{"compound": "ordered Cs0.25Rb0.75Au", "space_group": "P4/mmm", "system": "P4/mmm configuration, 33% heteroatomic pairs", "method": "r2SCAN", "energy relative to the Im-3m order [meV/atom]": -3.921}
{"compound": "Mg3ScAg4", "space_group": "P4/mmm", "system": "P4/mmm configuration, 33% heteroatomic pairs", "method": "r²SCAN+rVV10", "remark": "doubtful: it includes the strain energy of another functional's geometry", "energy relative to the Im-3m order [meV/atom]": -46.28}